First-principles data

Q: What does PBEsol give for GaBPSb (space group P3m1) (under an applied pressure of 1.5 GPa)?
A: The lowest ω_opt(Γ) (< 0 if imaginary) is 72.47 cm-1, the average κL at 300 K is 70.59 W m⁻¹ K⁻¹, the lattice thermal conductivity κ⊥ (normal to c) at 300 K is 77.26 W m⁻¹ K⁻¹, the κL,c(300 K) is 57.27 W m⁻¹ K⁻¹ and the Tr(κL)/3 at 300 K with zero isotopic mass variance is 74.35 W m⁻¹ K⁻¹.

Q: What does PW91 give for LiScS2 (space group R-3m) (uniaxially strained by +2.25% along [1-100], zero transverse strain)?
A: The computed min. direct gap is 2.308 eV.